| crystal | symmetry | case | method | remark | result |
|---|---|---|---|---|---|
| Ba₂LaNbO₆ | C2/m, monoclinic | substitutional chlorine impurity at the oxygen site (5-fold site), 8.33% Cl | DFT (PBEsol) | - | a 10.71 Å; cell parameter along the b axis 6.012 Å; c 6.146 Å; mean shortest interatomic distance from the doping site 2.619 Å; change in cell volume per atom 5.631 % |
| Al₃As₂Sb | P3m1, trigonal | neutral vacancy on the aluminum sublattice (next to 4 As), 24-atom cell, from the pure elements | MS2 | doubtful: it includes the strain energy of another functional's geometry | defect formation energy 4.16 eV |